Calculated properties

According to PBEsol on r2SCAN geometries, the model's only W atom bonded to eight W and one O in the electrode in a stack of W(001)/o-Hf0.5Zr0.5O2/W(001) heterostructure with excess O at an areal density of 6.0 nm⁻² (remark: atoms' shifts narrowly missed their lab check; one small model of the interface; the stack has a lower, rebuilt form) has a W 4f ΔBE (initial state, ref. mean line inside the electrode) of 0.23 eV.

At the B2GP-PLYP-D3(BJ)//ωB97X-D3(BJ) level, the dissociation of an isolated SiHBrI molecule into SiBrI and H⁻ upon capture of a free electron (remark: not checked against measurements) shows a 0 K thermochemical limit for the reaction of 1.54 eV.

At the optB88-vdW//r2SCAN+rVV10 level, the reaction Mo(PhEt)2 → C16H19Mo* + H* (by C-H scission, on the surface's metal atoms; Mo(PhEt)2 = bis(ethylbenzene)molybdenum) on TiN (100), bare (1.16 nm² of surface per supercell) (remark: r2SCAN+rVV10 missed its lab check on barriers; crowded by its periodic images) shows an activation barrier from the adsorbed state of 1.21 eV.

At the optB88-vdW//rev-vdW-DF2 level, *H2O2 → *OOH + *H over Cu(111) (remark: not checked against measurements) shows an energy of reaction with all species adsorbed separately of -0.10 eV.

At the RPBE//rev-vdW-DF2 level, the reaction Ru(acac)3* → Ru(acac)2* + acac* on Ru(0001) precovered with 1.3 acac per nm² (1.59 nm² cell, acac: acetylacetonate) (remark: the barrier may be too high, as the path starts above the reactants' lowest state; DFT didn't follow the whole path; the reactant is unbound in this method, so this means little) shows an Ea from the adsorbed reactant of 0.68 eV.

At the HISS level, Cd_Si in α-quartz silicon(IV) oxide (P3221, #154) (total spin moment of 1 μB in the -1 charge state and 0 μB in the -2 charge state) (remark: this method missed its lab check) shows a trap level Et − Ev (2-/-) of 3.85 eV and a trap depth Ec − Et (2-/-) of 5.12 eV.

At the PBEsol on HSE06 geometries level, W on Si's site in 4H-SiC (P63mc) (4H polytype, charge +1, spin 1/2, on the quasi-cubic site of Si, about Cs symmetry, nucleus: Si with 4 C at 1.87 to 1.90 Å, 3.14 Å from the atom with the most spin, mean of 2 alike) (remark: the isotropic part lacks core polarization) shows a Si-29 contact hyperfine constant of -19.3 MHz and a ²⁹Si dipolar hyperfine coupling T (A∥ = a_iso + 2T) of -1.42 MHz.

According to r²SCAN, an H atom (neighbours Zn at 1.59 Å (which has 3 O), Zn at 1.70 Å (3 O); nearest O at 2.48 and 2.75 Å) at an O vacancy holding one H (charge 0; as H on metal; the missing O was bonded to 3 In and 1 Zn; nearest metals Zn at 1.9 Å, In at 2.5 Å, Zn at 2.6 Å, In at 2.6 Å and In at 2.8 Å) in a-InGaZnO (In:Ga:Zn = 5:1:6) (remark: a learned potential made the glass; the structure isn't a minimum in HSE06; it may ionize in a larger cell; this form is never the stable one in HSE06) has a Ns↑ − Ns↓ in the atom's PAW sphere of 0.003 electrons.

According to LC-ωPBE-D3(BJ)/SMD//B3LYP-D4, the acid hydrolysis of the Si–C bond in Si(CH2SiH3)2F-CH2SiH3 (a cluster model of SiC or SiCO) by H3O⁺ in aqueous solution (reactants plus 3 explicit H2O, etchant conc. 1 M, direct non-adduct route) (remark: this method missed its lab check; the change with temperature is unreliable; probably too high, as the hydronium must stay beside the bond) has a log10 of the reaction rate per bond in 1/s from the Eyring equation at 80 °C with 1 M etchant of -14.0 and a log10 of the reaction rate per bond in 1/s from the Eyring equation at 160 °C with 1 M etchant of -10.8.

At the transition-state theory on rev-vdW-DF2//r2SCAN+rVV10 level, the reaction N-H* + Hf(NMe2)4 → N-Hf(NMe2)3* + HNMe2 (Hf(NMe2)4 = tetrakis(dimethylamido)hafnium) at a full inhibitor layer of dichlorodimethylsilane (bound by SiMe2Cl2 + H* → SiC2H6Cl* + HCl; 2.6 per nm²), less one molecule per cell, on a-Si3N4 with 4.3 NH2/nm² and 4.3 NH/nm² (supercell area 1.16 nm², p_gas = 10 Pa) (remark: not checked against measurements; its edge-sharing tetrahedra may be unusually reactive; one patch of a glass that a learned potential made; the slab has a lower form; with estimated vibrations) shows a log10 of the site-normalised net rate (s⁻¹) at 150 °C, parallel reactions not considered of -10.0, a log10 of the site-normalised net rate (s⁻¹) at 250 °C, parallel reactions not considered of -9.3 and a log10 of the site-normalised net rate (s⁻¹) at 350 °C, parallel reactions not considered of -8.8.

According to HSE, Mo_i in monoclinic ordered Ga0.125Al0.875N (Cm, #8) (ordered alloy) (remark: a lower state may be missing; the guest may have taken a host atom's site; less sure for a partly filled d or f shell; an unsure finite-size correction; the host's gap may be too narrow; this method missed its lab check) has a trap level Et − Ev (3+/5+) of 0.58 eV and a trap depth Ec − Et (3+/5+) of 4.65 eV.

According to LAK on r2SCAN geometries, a Ga atom (bonded to 4 O; 3.81 Å from the defect) at an O vacancy (charge +2; the missing O was bonded to 3 Ga; nearest metals Ga at 2.0 Å, Ga at 2.2 Å, Ga at 2.4 Å, Zn at 3.1 Å and Ga at 3.1 Å) in amorphous Ga-Zn oxide (Ga:Zn = 2:1) (remark: such values missed their lab check; a learned potential made the glass) has a gallium-71 quadrupolar coupling C_Q of -10.5 MHz.